DFT results

* bare monoclinic HfO2(-111), ligand transfer O* + PCl3 → O-PCl2* + Cl*, which hands Cl to a top Hf atom (originally bonded to 6 O), 1.31 nm² cell: r²SCAN+rVV10 (remark: not checked against measurements; the ligand ends on another atom) intrinsic activation energy (relative to the adsorbed reactant) 0.05 eV, energy of the transition state relative to the isolated reactants -1.07 eV, activation energy of the reverse reaction 1.83 eV, largest cumulative energy rise between any state and a later one on the reaction pathway 0.05 eV
* gas-phase dissociative electron attachment e⁻ + CF2=CFCH=CH2 → CH2CHCCF2⁻ + F, parent molecule: 1,1,2-trifluoro-1,3-butadiene: B2GP-PLYP-D3(BJ)//ωB97X-D3(BJ) (remark: not checked against measurements) reaction threshold energy from thermochemistry at 0 K 3.05 eV
* the third intermediate in the aqueous cleavage of the Si-N bond of Si(NH2)2F-NHSiH3 (a cluster model of silicon nitride) by F⁻, 4 further explicit waters, etchant at 1 mol/L, associative path; at this point: adduct: ωB97M-V/SMD//B3LYP-D4 Wiberg bond index (WBI) for the Si-N bond to the departing group 0.59, IAO atomic charge at the Si centre 1.80 e, IAO partial charge of the leaving nitrogen atom -1.16 e, Si–O Wiberg index for the newly created bond 0.56
* amorphous Si3N4 with 4.3 NH2 and 4.3 NH per nm², reaction [C7H5O2]* + MoCl5 → Cl* + [C7H5O2]MoCl4 at a full inhibitor layer of benzoic acid (bound by PhCOOH + NH2* → C7H5O2* + NH3; 4.3 per nm²), 1.16 nm² cell, gas at 10 Pa: transition-state theory on rev-vdW-DF2//r²SCAN+rVV10 (remark: not checked against measurements; from a constrained structure, not a true saddle; its edge-sharing tetrahedra may be unusually reactive; one patch of a glass that a learned potential made; the final products' energy is unknown; the slab has a lower form; with estimated vibrations) lg(r_net / s⁻¹) per site, competing pathways excluded, T = 250 °C -38.2, lg(r_net / s⁻¹) per site, competing pathways excluded, T = 400 °C -30.2, lg(r_net / s⁻¹) per site, competing pathways excluded, T = 550 °C -25.0
* Ge(001) 2×1 surface without co-adsorbates, reaction SiH2Cl* → SiHCl* + H* (decomposition of an adsorbed fragment; the group's H moves to a surface Ge atom that is bonded to its site, and its Si atom bonds to a surface Ge atom that is bonded to its site) at neighbouring atoms of two dimers in one row (Ge-SiH2Cl and Ge-Cl), 2.56 nm² surface cell: r²SCAN+rVV10 ZPE correction to the activation barrier, measured from the start of the path -0.07 eV
* bare W(110), reaction [C4H7O]* + Mo(PhEt)2 → [C4H7O]Mo(PhEt)* + PhEt (Mo(PhEt)2 = bis(ethylbenzene)molybdenum) at a full inhibitor layer of butanal (bound by butanal → C4H7O* + ½ H2; 4.0 per nm²), 1.48 nm² cell, gas at 10 Pa: transition-state theory on r²SCAN+rVV10 (remark: not checked against measurements; a structure isn't fully relaxed; from a constrained structure, not a true saddle; with estimated vibrations) log10 of the prefactor of the reaction from the adsorbed state in s⁻¹ at 250 °C 11.6, log10[k(250 °C)/s⁻¹] for the adsorbed precursor state reacting -6.2
* otherwise hydrogen-terminated Si(001) 2x1 surface, reaction GeH3* + H* → GeH2* + H2(g) (elimination from an adsorbed fragment; the group's H leaves with the other site's H) at neighbouring atoms of two dimers in one row (Si-GeH3 and Si-H), 2.36 nm² surface cell: r²SCAN+rVV10 ΔZPE‡ -0.11 eV, zero-point vibrational contribution to the energy of reaction to the separated products -0.15 eV
* post-reaction complex for the gas-phase ligand metathesis NbBr5 + AlI3 → NbBr4I + AlBrI2, S = 0: ωB97X-D3(BJ) r(Al–Br) for the bond made in the reaction 2.38 angstrom, Al-Br Mayer bond order (bond formed by the reaction) 0.72
* gaseous trimethyl(pyrrolidino)silane (SiMe3(NC4H8)), C atom (bonded to 2 H, N and C; one of 2 alike), isolated gas-phase molecule: r²SCAN on r²SCAN+rVV10 geometries C Bader charge (ground state) 0.39 e, final-state Bader charge of C, including the core-hole charge -0.74 e
* wz-AlN with a cation-site Gd concentration of 33.3%, (0001) growth plane, -1% biaxial strain, disorder represented by a single quasi-random Al32Gd16N48 supercell: DFT-LDA (remark: not checked against measurements) lattice constant a 3.294 angstrom, unit-cell parameter c 5.232 angstrom
* clean ruthenium (0001) surface, reaction Ru(EtCp)2 → C14H17Ru* + H* (by C-H scission; Ru(EtCp)2 = bis(ethylcyclopentadienyl)ruthenium) at a full inhibitor layer of isopropanol (bound by iPrOH → C3H7O* + ½ H2; 3.8 per nm²), 1.57 nm² supercell: rev-vdW-DF2//r²SCAN+rVV10 (remark: not checked against measurements; an unconfirmed saddle; the inhibitors move aside, over an unknown barrier) apparent barrier (transition state vs. separated reactants) 0.79 eV, E_a from the adsorbed state 1.34 eV, inhibitor-induced shift in transition-state energy (inhibited minus uninhibited surface, each at its best site) 2.63 eV
* nickel digermanide [Cmce, orthorhombic], structure relaxed with r2SCAN, axes chosen so that a > b > c: r²SCAN + SOC ballistic-limit conductance per cross-sectional area, current crossing the (111) plane 0.662 ×10¹⁵ S/m²
* α-cristobalite SiO2(101) surface with 4.9 single silanol groups per nm², band of the twist of SiH2 bonded to I and O (mixed with the rock of SiH2 bonded to I and O; one mode per cell) at the reacting site after the step O-H* + SiH2I2 → O-SiH2I* + HI, cell area 1.6 nm²: DFT (PBEsol) (remark: such values missed their lab check in r2SCAN+rVV10; the product may have lower forms) harmonic vibrational frequency 690 cm-1
* adsorbate-free Ir(111), C atom (bonded to O and Mo; one of 3 alike) of intact adsorbed Mo(CO)6, coverage 0.98 × 10¹⁴ cm⁻²: RPBE ΔSCF on r²SCAN+rVV10 geometries (remark: not checked against measurements; at best metastable, as a reacted form is lower) chemical shift ΔE_b of the C 1s photoelectron line after adding the work function of the surface without adsorbates, taking C attached to O and Mo in gas-phase Mo hexacarbonyl as zero -2.22 eV
* SiCl adlayer on the Si-terminated IrSi(011) surface (axes b < a < c), surface cell area 1.57 nm²: optB88-vdW//rev-vdW-DF2 (remark: not checked against measurements; at best metastable in rev-vdW-DF2) mean energy of formation per adspecies at a surface density of 8.9 nm⁻², relative to SiH4(g), HCl(g) and H2(g) -1.51 eV
* amorphous InGaZnO4 cooled from the melt at 270 K/ps, O atom (bonded to 1 In, 1 Ga and 1 Zn; 3.43 Å from the defect) at interstitial H (charge -1; as a hydroxyl; nearest metals Zn at 2.1 Å, Ga at 2.3 Å, Ga at 2.5 Å, In at 2.9 Å and In at 3.2 Å): r2SCAN meta-GGA (remark: such values missed their lab check; a learned potential made the glass; metals trap two of the electrons, and in HSE06 such forms are almost never as stable as charge +1; includes a lasting rearrangement of the glass) ¹⁷O quadrupole coupling C_Q (eQV_zz/h) 6.26 MHz, EFG asymmetry parameter η 0.42